| Compound | Symmetry | Case | lab value | Method | Result |
|---|---|---|---|---|---|
| Mn3Ir | P63/mmc | - | Mn3Ir (L12 (AuCu3 type), Pm-3m): density = 11070 kg/m³ | r2SCAN | mass density 10.49 g cm⁻³; energy relative to competing phases 28 meV per atom; E_coh 4.54 eV per atom; electronic DOS g(E_F) 0.51 per eV per atom |
| ThOBr | #129 | - | - | r2SCAN+rVV10 | mass density 8.57 g cm⁻³; energy relative to competing phases 200 meV per atom; E_coh 6.33 eV per atom; electronic DOS g(E_F) 0.52 per eV per atom |
| Sc2Mg7N | #164 | - | - | r2SCAN | mass density 2.19 g cm⁻³; energy relative to competing phases 22 meV per atom; E_coh 2.91 eV per atom; electronic DOS g(E_F) 0.51 per eV per atom |
| Ba4In8Ge15 | #146 | - | - | r2SCAN+rVV10 | mass density 5.99 g cm⁻³; energy relative to competing phases -17 meV per atom; E_coh 3.72 eV per atom |
| Cs4RbSnP3 | P21/c | - | - | r2SCAN+rVV10 | mass density 4.21 g cm⁻³; E_coh 2.51 eV per atom |
| Hf3CoRh2Bi3 | #62 | - | - | r2SCAN | mass density 12.85 g cm⁻³; energy relative to competing phases 291 meV per atom; E_coh 4.92 eV per atom; electronic DOS g(E_F) 0.34 per eV per atom |
| RbBa2TiO4F | I4/mcm | - | - | r2SCAN | mass density 5.02 g cm⁻³; energy relative to competing phases 12 meV per atom; E_coh 5.59 eV per atom |
| BiGeTe3 | #162 | - | - | r2SCAN+rVV10 | mass density 6.48 g cm⁻³; energy relative to competing phases -28 meV per atom; E_coh 3.01 eV per atom |
| NdTiSbO6 | #149 | - | - | r2SCANh | mass density 5.75 g cm⁻³; energy relative to competing phases 2 meV per atom |
| Al4Ge3O12 | #12 | - | - | r2SCAN | mass density 4.68 g cm⁻³; energy relative to competing phases 22 meV per atom; E_coh 5.75 eV per atom |
| CuS | F-43m | no spin | CuS (P63/mmc): cohesive energy = 668 kJ/mol, or 3.46 eV per atom (heats of formation); CuS (hexagonal, P63/mmc): density = 4.6 g/cm³ (298 K) | r2SCAN+rVV10 | mass density 4.67 g cm⁻³; E_coh 3.88 eV per atom; electronic DOS g(E_F) 0.806 per eV per atom |
| La4Ga3AlO12 | P-1 | - | - | HSE06 | mass density 7.08 g cm⁻³; energy relative to competing phases 16 meV per atom |
| ScHf3Be4Ge4 | P-6m2 | - | - | PBEsol | mass density 8.62 g cm⁻³; energy relative to competing phases -5 meV per atom; electronic DOS g(E_F) 0.23 per eV per atom |
| Mg3GeSbN5 | #4 | - | - | r2SCAN+rVV10 | mass density 4.41 g cm⁻³; energy relative to competing phases 42 meV per atom; E_coh 4.27 eV per atom |
| Sc2B2S | P-6m2 | - | - | r2SCAN | mass density 3.69 g cm⁻³; energy relative to competing phases 84 meV per atom; electronic DOS g(E_F) 0.39 per eV per atom |
| ZnIn2SnAs4 | #82 | - | - | r2SCAN+rVV10 | mass density 5.59 g cm⁻³; energy relative to competing phases 2 meV per atom; E_coh 3.14 eV per atom |
| LaVO3 | Pnma | - | - | r2SCAN+U | mass density 6.50 g cm⁻³; energy relative to competing phases -62 meV per atom |
| Ti8NbGa2SbH3 | #123 | - | - | PBEsol | mass density 6.17 g cm⁻³; energy relative to competing phases 41 meV per atom; electronic DOS g(E_F) 0.98 per eV per atom |
| Na2Zn9Al8 | #194 | - | - | r2SCAN | mass density 4.50 g cm⁻³; energy relative to competing phases 48 meV per atom; E_coh 2.33 eV per atom; electronic DOS g(E_F) 0.28 per eV per atom |
| BeGa2O4 | #82 | - | - | r2SCAN | mass density 4.69 g cm⁻³; energy relative to competing phases 117 meV per atom; E_coh 5.20 eV per atom |
| TiRu2O6 | #18 | - | - | r2SCAN | mass density 6.04 g cm⁻³; energy relative to competing phases 45 meV per atom; E_coh 5.67 eV per atom |
| Au5HgSi | #123 | - | - | r2SCAN | mass density 15.88 g cm⁻³; energy relative to competing phases 44 meV per atom; E_coh 3.15 eV per atom; electronic DOS g(E_F) 0.31 per eV per atom |
| PdAs2O6 | #162 | - | - | r2SCAN | mass density 6.15 g cm⁻³ |
| LiTaW2ON4 | #188 | - | - | r2SCAN | mass density 11.03 g cm⁻³; energy relative to competing phases -33 meV per atom; E_coh 6.54 eV per atom |